Simulation summary

At the r2SCAN+rVV10 level, a loss peak (mostly the antisymmetric C-H stretch of CH3 bonded to Si) in the infrared difference spectrum (after less before, reacting groups only, field normal to the surface, 20 cm-1 line width) of the step O-SiMe3* + GaMe3 → O-GaMe2* + SiMe4 (earlier: SiMe3(NMe2) binds at O-H and loses NMe2 as HNMe2) on α-cristobalite SiO2(101) slab bearing 4.9 single silanols (≡Si-OH) per square nanometer of surface (simulation cell of 1.6 nm²) (remark: such values missed their lab check in r2SCAN+rVV10; the product may have lower forms) shows a harmonic frequency ω of 3095 cm^-1.